Simulation summary

HSE06-D3(BJ)//r2SCAN+rVV10 predicts that the etch step *ZnF + *O + HF(g) + H2O(g) → *ZnF-F + *O-H + H2O(g), where F is shared with Zn and Zn (HF splitting its H-F bond over ZnF and O, with H2O as the proton's relay) on fluorinated wurtzite ZnO(0001) with 5.6 bridging F per nm² (site with four O–Zn bonds (1.94, 2.01, 2.04, 2.05 Å) on one O in the starting structure, 1.08 nm² per cell) (remark: not checked against measurements; a barrierless path may exist; a higher saddle may lie on the way; the barrier may be largely the molecule's release from another site; the polar slab has an unscreened field; the saddle covers only a later part of the step; the saddle covers only part of the step) has a reverse barrier (from the adsorbed products) of 0.69 eV.
rev-vdW-DF2 with HSE06 band edges gives a Fe substitutional on Y (Fe_Y) in cubic yttria (site 8a, first shell 6 × O at 2.28 Å on average, μi = μi(elemental)) (remark: not checked against measurements) a formation energy with Fermi level in mid gap of 6.91 eV and a most stable charge with Fermi level in mid gap of 0.00 e.
r2SCAN gives an O atom (bonded to 1 In and 2 Ga; 3.92 Å from the defect) (the higher in coupling of 2 such) at interstitial H (charge -1; as a hydroxyl; nearest metals Zn at 2.3 Å, Ga at 2.5 Å, In at 2.7 Å, In at 3.0 Å and Ga at 3.1 Å) in amorphous multicomponent oxide with In, Ga and Zn cations in a mole ratio of 2:3:1 (remark: such values missed their lab check; a learned potential made the glass; it may ionize in a larger cell; metals trap two of the electrons, and in HSE06 such forms are almost never as stable as charge +1; includes a lasting rearrangement of the glass) a quadrupole coupling C_Q of ¹⁷O of 4.17 MHz and a field-gradient asymmetry η of 0.85.
transition-state theory on r2SCAN+rVV10 gives the etch step (*O)3Si(OH) + HF(g) + NH3(g) → (*O)3SiF + H2O(g) + NH3(g) (HF replacing OH, with NH3 as the proton's relay) on amorphous SiO2 terminated with free OH groups at 1.4 per nm² (at the silicon atom originally bound to oxygen at 1.62, 1.63, 1.65 and 1.66 Å, with the 1.62 Å bond being cleaved, 1.45 nm² slab model) (remark: this method missed its lab check on barriers; a lower path may exist; one patch of a glass that a learned potential made; one site of one small amorphous model; the products lie above the transition state; the surface is metastable, as it has a lower form) a log10 of the rate constant of crossing the barrier in s⁻¹ (from the adsorbed state, 25 °C) of 1.8, a log10 of the rate constant of crossing the barrier in s⁻¹ (from the adsorbed state, 250 °C) of 6.8 and a log10 of the rate constant of crossing the barrier in s⁻¹ (from the adsorbed state, 600 °C) of 9.6.
DD-r2SCAN gives a Zn vacancy (V_Zn) in zinc-blende ZnTe (most stable configuration of each charge state) (remark: the spin is unsure; not checked against measurements) a transition level above valence band (0/-1) of 0.24 eV, a pressure coefficient of the transition level's height above the valence band (0/-1) of -100 meV/GPa and a pressure coefficient of the transition level's depth below the conduction band (0/-1) of 205 meV/GPa.
PBEsol with a finer k-mesh on r2SCAN+rVV10 geometries gives the short-circuited W(110)/Pca2_1-HfO2(001)/W(110) heterostructure (monodomain film of 8 cation layers, body-centered cubic tungsten strained to match it, abrupt interfaces, cubic fluorite as the nonpolar reference) (remark: the same calculation in r2SCAN+rVV10 missed its lab check; includes any change in the interface's bonding) a change in the electron barrier on polarization switching (pointing away from the electrode minus toward it) of -0.46 eV.
r2SCAN ΔSCF on r2SCAN+rVV10 geometries gives a C atom (in a molecule with no bond to the surface; bonded to 3 H and C) of intact adsorbed Si(nPr)(OMe)3 on β-Si3N4(0001) slab terminated by 6.0 NH2 and 6.0 NH per square nanometer of surface (surface coverage 0.67 nm⁻²) (remark: its lab check passed, but had no case like this) a core-level C 1s binding energy (from the vacuum level of the adsorbate-free surface, calibrated to one measured line) of 289.37 eV.
r2SCAN gives I-doped ZnSe (F-43m, 6.25% of Se sites substituted, 1.4×10²¹ cm⁻³) (without spin-orbit coupling, periodic arrangement of neutral dopant atoms, undoped bulk r2SCAN cell dimensions) (remark: not checked against measurements) a calculated band gap of the undoped host of 1.850 eV.
optB88-vdW//rev-vdW-DF2 gives the reaction SiCl3OH* → SiCl2OH* + Cl* on Si-terminated Mo3Si(110) precovered with 11.8 O per nm² (1.35 nm² cell) (remark: the same calculation in rev-vdW-DF2 missed its lab check on clean surfaces' barriers; the surface itself rearranges; it may split as it lands; the layer has a lower arrangement that the search missed) an activation barrier from the adsorbed reactant of 1.26 eV.
HSE06 on r2SCAN geometries gives an O atom (bonded to 1 Ga and 3 Zn; 3.89 Å from the defect) at interstitial H (charge +1; as a hydroxyl; nearest metals Zn at 2.5 Å, Zn at 2.5 Å, Zn at 2.5 Å, Zn at 2.8 Å and Zn at 2.8 Å) in amorphous GaZnO_x (Ga/Zn = 1/2) (remark: such values missed their lab check; a learned potential made the glass) a quadrupole coupling C_Q of ¹⁷O of 3.27 MHz.
B2GP-PLYP-D3(BJ)//ωB97X-D3(BJ) predicts that the gas-phase ion-pair formation e⁻ + ZrH(vinyl)3 → Zr(vinyl)3⁺ (rearranged) + H⁻ + e⁻ (remark: not checked against measurements) has a thermochemical threshold energy at 0 K of 8.18 eV.
DD-PBE0 on HSE06 geometries predicts that Be on C's site in 4H-SiC (space group P63mc) (4H polytype, charge +1, spin 3/2, on the quasi-cubic site of C, about C3v symmetry, nucleus: C with 4 Si at 1.85 to 1.90 Å, 3.09 Å from the atom with the most spin, mean of 3 alike) (remark: this charge is never the stable one) has an isotropic ¹³C hyperfine coupling a of 6.67 MHz, an axial ¹³C hyperfine coupling b (A∥ = a + 2b) of 2.24 MHz and a net spin on the atom (in its Voronoi cell) of 0.064 electrons.
r2SCAN predicts that an O atom (bonded to 1 In and 2 Ga; 3.86 Å from the defect) at an O vacancy with one H 2.8 Å away (charge -1; as H on metal; the missing O was bonded to 2 Ga and 2 Zn; the metals nearest to the vacant site are Ga at 1.5 Å, Ga at 1.6 Å, Zn at 2.5 Å, Zn at 2.8 Å and Ga at 3.6 Å) in low-density amorphous InGaZnO4 (5.24 g/cm³) (remark: not checked against measurements; a learned potential made the glass; metals trap two of the electrons, and in HSE06 such forms are almost never as stable as charge +1; without the cell's charged background, about 0.2 eV higher per unit of positive charge; with the core hole its sign may differ) has an initial-state O 1s binding-energy shift (relative to its element's mean in the defect-free film) of -0.02 eV and an initial-state O 1s binding-energy shift (relative to the same atom without the defect) of -0.20 eV.
r2SCAN gives N substituting for O at the (-111) twin boundary in monoclinic HfO2 (q = -1, 1 solute atom per 1.32 nm²) (remark: not checked against measurements; no finite-size charge correction; the two grains differ in potential) a segregation energy from a substitutional site in bulk HfO2 (negative if bound) (most stable site) of -0.16 eV.
HSE06 gives a Fe substitutional on Ga adjacent to an As substitutional on N (Fe_Ga–As_N) in wurtzite gallium nitride (charge +2, spin 5/2, about Cs symmetry, nucleus: Ga with 4 N at 1.91 to 1.98 Å, 2.78 Å from the atom with the most spin) (remark: a state with opposed spins is lower; not HSE06's ground state; the isotropic part lacks core polarization) an isotropic ⁶⁹Ga hyperfine coupling a of 4.23 MHz and an axial ⁶⁹Ga hyperfine coupling b (A∥ = a + 2b) of 0.59 MHz.
r2SCAN with a full core hole predicts that an O atom (neighbours Ga at 1.93 Å (which has 4 O), In at 2.04 Å (4 O), In at 2.20 Å (5 O), In at 2.50 Å (5 O); 2.03 Å from the defect) at an O vacancy (charge +2; the missing O was bonded to 1 In, 1 Ga and 1 Zn; nearest metals Ga at 2.1 Å, Zn at 2.1 Å, In at 2.2 Å, Ga at 3.1 Å and Ga at 3.3 Å) in amorphous In-Ga-Zn oxide (In:Ga:Zn = 3:2:1) (remark: such values missed their lab check; a learned potential made the glass) has a shift of the onset of the O K-edge absorption (relative to the same atom without the defect) of 0.58 eV and a shift of the centroid of the O K-edge absorption (relative to the same atom without the defect) of 0.36 eV.
r2SCAN-D4//ωB97X-D3(BJ) gives the formation of MoH(GeH3)Cl4 from MoCl4 and GeH4 by gas-phase oxidative addition (remark: the same calculation in ωB97M-V missed its lab check on activation energies; part of the path wasn't followed, so the barrier may be higher) a transition-state enthalpy at 298 K (relative to the separated reactants, singlet path) of 113.6 kJ/mol.
r2SCAN+rVV10 predicts that the band of the O-C stretch of CH2 bonded to two Mo and O (one mode per cell) at the reacting site after the step OMe* → H2C=O* + H* (earlier: OMe is adsorbed alone) on bare Mo(110) (1.1 nm² cell) (remark: such values missed their lab check in r2SCAN+rVV10; the product may have lower forms) has a harmonic wavenumber of 876 cm-1 and a harmonic wavenumber with D in place of H of 858 cm-1.
LDA on r2SCAN+rVV10 geometries gives the short-circuited Ru(0001)/Pca2_1-HfO2(111)/Ru(0001) heterostructure (6 cation planes thick, hcp Ru strained to fit the film, abrupt single-domain model, polarization counted from cubic fluorite, with 1 O added for each outermost cation at its top interface, polarized toward the top interface) (remark: not checked against measurements) an out-of-plane electric field in the film (negative if it opposes the polarization) of 5.2 MV/cm.
ωB97X-D3(BJ) gives the transition state for conversion of SiH2Cl2 and CH3C(O)OH into SiHCl2OC(CH3)(O) and H2 by homogeneous vapor-phase protonolysis (on the singlet potential energy surface) a H-H distance (forming bond) of 1.00 Å and a H-H Mayer bond order (forming bond) of 0.42.
r2SCAN gives Y at a substitutional site (Y_Ru) in hexagonal ruthenium (space group P63/mmc, #194) (remark: not checked against measurements) a solution energy (against bulk Y) of 1.31 eV.
detailed balance with unit sticking on optB88-vdW//rev-vdW-DF2 predicts that SiI3CH3(ads) on Ti5Si3(0001) with Si/Ti termination (remark: the same calculation in rev-vdW-DF2 missed its lab check on binding energies; the program warned about an electronic state; some starts fell apart, so it may be short-lived) has a log10 of the desorption rate constant in s⁻¹ (200 °C) of -1.5, a log10 of the desorption rate constant in s⁻¹ (300 °C) of 1.7 and a log10 of the desorption rate constant in s⁻¹ (400 °C) of 3.9.
BEEF-vdW on rescaled rev-vdW-DF2 geometries gives a single Sn-for-Ti substitution 1.0 Å deep in the Si-terminated C49-TiSi2(021) slab (axes a < c < b, Sn shifts off its nominal site) (remark: the same calculation in rev-vdW-DF2 missed its lab check on pure metals; the real surface would probably be partly covered by its own adatoms; metastable, as the impurity lies lower away from the site) a substitution energy (Sn taken from solid α-Sn, Ti returned to solid Ti) of 2.15 eV.
ωB97X-D3(BJ) predicts that the transition state for conversion of Ga(C2H5)(NH2)2 and NH3 into Ga(NH2)3 and C2H6 by homogeneous vapor-phase protonolysis (on the singlet potential energy surface) has a magnitude of the imaginary frequency of 1592 cm-1, a Ga-H distance (additional bond between the two reactants) of 1.86 Å, a Ga-H Mayer bond order (additional bond between the two reactants) of 0.14 and a total Hirshfeld charge on the first reactant's atoms of -0.02 e.